DFT results

compound, space group, theory, remark, result
WO3(001) (P4/nmm)/Na2O(110) (Fm-3m) heterointerface, -, r2SCAN+rVV10 with HSE06 band edges, -, valence offset (film less substrate) -1.89 eV; conduction offset (film less substrate) -3.82 eV
Au(111) (Fm-3m) covered by HfSi(001) (Pnma), -, r2SCAN+rVV10, -, work of separation 2.95 J/m²; shortest distance across 2.41 Å; contact potential -1.47 eV
"Ga2O3(100) (C2/m) covered by BeTe(110) (F-43m), coincidence cell 2", -, r2SCAN+rVV10, -, work of separation 0.401 J/m²; shortest distance across 1.60 Å; interface dipole 0.647 eV
Al(110) (Fm-3m) covered by YbPd(110) (Pm-3m), -, r2SCAN+rVV10, -, work of separation 2.46 J/m²; shortest distance across 2.52 Å; contact potential -0.924 eV
La2Zr2O7, Fd-3m, r2SCAN+rVV10, -, work of adhesion to Al(111) by r2SCAN+rVV10 0.98 J/m²; wetting ratio with Al(111) by r2SCAN+rVV10 0.445
Ni(111) on a La-ended X1 oxyorthosilicate-structured La2SiO5(010) substrate, -, r2SCAN+rVV10, -, spacing 1.54 Å
P63/mmc Nd(0001) on P-3m1 HfS2(0001), -, r2SCAN+rVV10, this method failed a lab check: work of separation, work of separation 2.41 J/m²
"Fm-3m Cu(111) on P42/mnm TiO2(110), fit 4", -, r2SCAN+rVV10, -, shortest distance across 2.03 Å; interface dipole -0.177 eV
Pm-3n V3Si(110) on F-43m CdS(110), -, r2SCAN+rVV10 with HSE06 band edges, this method failed a lab check: a barrier's change between two metals on one substrate, electron barrier -0.128 eV; hole barrier 2.24 eV
I41/amd WB(001) on Fm-3m Rh(100), -, r2SCAN+rVV10, -, work of separation 5.22 J/m²; shortest distance across 2.01 Å; contact potential -0.502 eV
Zn2V2O7(110) (C2/m) covered by Mg2V2O7(001) (P-1), -, r2SCAN+rVV10, -, work of separation 1.50 J/m²; shortest distance across 2.05 Å; interface dipole -0.158 eV
LuPd(100) (Pm-3m) covered by YMg(100) (Pm-3m), -, r2SCAN+rVV10, -, work of separation 2.92 J/m²; shortest distance across 2.70 Å; contact potential -1.51 eV
R-3m NaHF2(11-20) on P63/mmc MoSe2(0001), -, r2SCAN+rVV10, -, work of separation 0.212 J/m²; shortest distance across 3.04 Å; interface dipole -0.0420 eV
ZrO2(100) (P42/nmc) covered by Sr2B2O5(101) (P21/c), -, r2SCAN+rVV10, -, work of separation 1.59 J/m²; shortest distance across 2.21 Å; interface dipole -3.64 eV
single-layer MoSi2N4 supported on Au(111), -, r2SCAN+rVV10, -, unrelaxed work of separation 0.490 J/m²; spacing 3.18 Å; work function of the contact 5.32 eV; change of vacuum level on adding the sheet -0.988 eV
P2O5(100) (Pnma) covered by HfSi(001) (Pnma), -, r2SCAN+rVV10, this method failed a lab check: work of separation, work of separation 0.479 J/m²